## orthorhombic Mo₂RuTi (space group Immm, No. 71)
SOGGA results
volume: 14.7 Å³/atom